We ran transition-state theory on RPBE//r²SCAN+rVV10 on the reaction SiHCl3(g) + H* → SiHCl2* + HCl(g) (exchange with a surface group; the two bonds swap partners) at a surface Si atom on H-covered Si(111) (1.15 nm² cell) (remark: not checked against measurements) and found that its log10 of the rate of crossing the barrier in s⁻¹ (from the gas at 1 Torr, per free site, 400 °C) is -19.0, its log10 of the rate of crossing the barrier in s⁻¹ (from the gas at 1 Torr, per free site, 600 °C) is -14.2, its log10 of the rate of crossing the barrier in s⁻¹ (from the gas at 1 Torr, per free site, 800 °C) is -11.1 and its log10 of the rate of crossing the barrier in s⁻¹ (from the gas at 1 Torr, per free site, 1000 °C) is -9.0.